1. initially clean TiN(100) after adsorption of 16.8 Br atoms per nm², reaction 1/2 Br2(g) → Br(surface), lateral cell area of 0.71 nm²: r2SCAN+rVV10 (remark: not checked against measurements; a rebuilt layer, which a real surface needn't reach; the slab may be too thin) average reaction energy from zero to this coverage -1.21 eV, average reaction energy from 11.2 per nm² to this coverage -0.43 eV
2. aluminum (110) surface, bare before adsorption, with 1.1 × 10¹⁴ O atoms/cm² adsorbed, reaction 1/2 O2(g) → O(surface), lateral cell area of 0.90 nm²: rev-vdW-DF2//r2SCAN+rVV10 (remark: r2SCAN+rVV10 missed its lab check) average reaction energy from zero to this coverage -4.09 eV
3. molybdenum (110) surface, bare before adsorption, with 4.8 × 10¹⁴ H atoms/cm² adsorbed, reaction H(g) → H(surface), lateral cell area of 0.84 nm²: rev-vdW-DF2//r2SCAN+rVV10 (remark: r2SCAN+rVV10 missed its lab check) average reaction energy from zero to this coverage -3.15 eV
4. initially unpassivated, dimerized germanium (100) in the buckled p(2×2) structure, after adsorbing 1.6 fluorine atoms per nm², reaction F(g) → F(surface), lateral cell area of 1.28 nm²: HSE06//r2SCAN+rVV10 (remark: r2SCAN+rVV10 missed its lab check on metals) average reaction energy from zero to this coverage -4.48 eV
5. initially bare rutile TiO2(110), after adsorbing 5.2 HBr per nm², reaction HBr(g) → HBr(surface, split or whole), 1.15 nm² cell: HSE06//r2SCAN+rVV10 (remark: not checked against measurements; its electronic state is in doubt; sensitive to the slab's thickness) average reaction energy from zero to this coverage -0.46 eV, average reaction energy from 3.5 per nm² to this coverage 0.58 eV
6. β-Si3N4(0001) with 6.0 OH and 6.0 NH per nm², after replacing 0.7 OH per nm² by F, reaction OH(surface) + HF(g) → F(surface) + H2O(g), 1.50 nm² cell: r2SCAN+rVV10 (remark: not checked against measurements; the starting surface has a lower form) average reaction energy from zero to this coverage -0.35 eV
7. rearranged form of α-cristobalite SiO2(101) with NH2, after replacing 0.6 NH2 per nm² by Cl, reaction NH2(surface) + 1/2 Cl2(g) → Cl(surface) + 1/2 N2(g) + H2(g), lateral cell area of 1.63 nm²: r2SCAN+rVV10 (remark: not checked against measurements; the surface is metastable, as it has a lower form) average reaction energy from zero to this coverage -0.23 eV
8. hydroxylated m-ZrO<sub>2</sub>(-111) [4.5 bridging OH nm⁻², 4.5 OH nm⁻² → F], reaction OH(surface) + 1/2 F2(g) → F(surface) + 1/2 O2(g) + 1/2 H2(g), lateral cell area of 1.33 nm²: rev-vdW-DF2//r2SCAN+rVV10 (remark: not checked against measurements) average reaction energy from zero to this coverage -0.74 eV